SevenNet-l3i5 (machine-learned potential) predicts that BeCdO2 (Pmc21) has an energy relative to the Pmn21 phase of -25.84 meV atom⁻¹.